DFT results

With rMS-RPBEl, we obtain for LiTaRuPb [F-43m] a conduction-band effective mass of 0.48 m_0.
Calculations on Zr2VMoGa2 [P-4m2] with PET-OMat-S (machine-learned potential) yield a V/N of 17.6 Å³ per atom.
Calculations on La3CoSb [Pm-3m] with HISS yield a V/N of 29.2 Å³ per atom.
With mBEEF, we obtain for In2AlBP4 [Amm2] a V/N of 20.4 Å³ per atom.
With DFT-r2SCAN, we obtain for HfPt2Ga [P63/mmc] (fixed TiPt2Ga cell) an average nearest-neighbour interatomic distance of 2.599 Å and an average Hf-site bond length (8 nearest neighbors) of 2.790 Å.
Calculations on ThCr2Si2-type BaRu2As2 [I4/mmm] with PET-OMAD-S (machine-learned potential) yield a V/N of 20.8 Å³ per atom.
Calculations on palmierite-type Ba3V2O8 (+1.5% strain along the [1-100] axis, no transverse cell relaxation) with DFT-PBEsol yield an elastic strain energy of 1.163 meV/atom and a uniaxial tensile stress (negative in compression) of 1.573 GPa.
With DFT (LDA), we obtain for Mn3Ag3O4 [R-3m] (remark: not the ground state) a net magnetic moment μ of 1.39 μB per atom.
With DFT-PBEsol, we obtain for Rb3LaF6 [C2/m] an elastic Debye temperature θD of 189.4 K.
With DFT-r2SCAN, we obtain for Mg2Pb3 [R-3m] (+3.6% shear, axes [0001] and [11-20]) a calculated bandgap of 0.00 eV.
Calculations on TiMo2Se6 [P3m1] (biaxially strained by -1.5% in the (0001) plane, cell otherwise fixed) with rVV10 (remark: without LO-TO splitting) yield a maximum zone-center phonon frequency (no LO-TO splitting) of 326 1/cm.
With r2SCAN+SOC, we obtain for Zr2P2O [C2/m] (biaxial ε∥ = -1%, (100) plane) a calculated bandgap of 0.00 eV.